Computed values

elemental silicon-I, Mg(Si), charge -1, spin 1/2, about C3v symmetry, nucleus: Si with 3 Si at 2.32 to 2.34 Å and 1 Mg at 2.51 Å, 4.17 Å from the atom with the most spin, mean of 3 alike by DD-PBE0 on HSE06 geometries => integrated spin magnetization in the atom's Voronoi volume 0.031 electrons